Calculations on TiWN2 (P4/mmm) with r²SCAN yield an absorption of a small sphere in water (400 to 700 nm) of 22 μm²/μm³ and an absorption of a small sphere in water (700 to 1350 nm) of 1.0 μm²/μm³. Calculations on Sr4Pt4Si (P42/n) with r²SCAN yield an absorption of a small sphere in water (400 to 700 nm) of 28 μm²/μm³ and an absorption of a small sphere in water (700 to 1350 nm) of 7.5 μm²/μm³. With r²SCAN, we obtain for Zr2CuGa2 (P4/mbm) an absorption of a small sphere in water (400 to 700 nm) of 14 μm²/μm³ and an absorption of a small sphere in water (700 to 1350 nm) of 4.3 μm²/μm³. With r²SCAN, we obtain for TiRhCu (C2/c) an absorption of a small sphere in water (400 to 700 nm) of 9.1 μm²/μm³ and an absorption of a small sphere in water (700 to 1350 nm) of 3.6 μm²/μm³. With r²SCAN, we obtain for Sr2Au4Ga3Sn (P-4m2) an absorption of a small sphere in water (400 to 700 nm) of 25 μm²/μm³ and an absorption of a small sphere in water (700 to 1350 nm) of 4.3 μm²/μm³. With r²SCAN, we obtain for LaPtGeSi2 (I4mm) an absorption of a small sphere in water (400 to 700 nm) of 11 μm²/μm³ and an absorption of a small sphere in water (700 to 1350 nm) of 4.7 μm²/μm³. With r²SCAN, we obtain for CuGe2As3 (Imm2) an absorption of a small sphere in water (400 to 700 nm) of 9.3 μm²/μm³ and an absorption of a small sphere in water (700 to 1350 nm) of 3.3 μm²/μm³. With r²SCAN, we obtain for Y2Ru5B4 (Fmmm) an absorption of a small sphere in water (400 to 700 nm) of 17 μm²/μm³ and an absorption of a small sphere in water (700 to 1350 nm) of 6.4 μm²/μm³. With r²SCAN, we obtain for Ta3Nb4Mo2 (C2/m) an absorption of a small sphere in water (400 to 700 nm) of 12 μm²/μm³ and an absorption of a small sphere in water (700 to 1350 nm) of 4.7 μm²/μm³. Calculations on CePdAl (P-62m) with r²SCAN yield an absorption of a small sphere in water (400 to 700 nm) of 19 μm²/μm³ and an absorption of a small sphere in water (700 to 1350 nm) of 5.2 μm²/μm³. With r²SCAN, we obtain for Zr3Rh2PtAl3 (P-62m) an absorption of a small sphere in water (400 to 700 nm) of 13 μm²/μm³ and an absorption of a small sphere in water (700 to 1350 nm) of 4.1 μm²/μm³. With r²SCAN, we obtain for CeCo2Ge2 (I4/mmm) an absorption of a small sphere in water (400 to 700 nm) of 18 μm²/μm³ and an absorption of a small sphere in water (700 to 1350 nm) of 7.3 μm²/μm³.